{"compound": "AlAs4Ga5Sb2", "space_group": "P3m1, #156", "system": "Bi(Sb) center (next to 4 Ga), 1 out of 8", "method": "HSE06", "computed gap between filled and empty levels [eV]": 0.172}
{"compound": "Pt2Se6Ta", "space_group": "P-3m1, #164", "method": "rVV10", "density of states within about 0.4 eV of the Fermi level [states/eV per atom]": 0.324}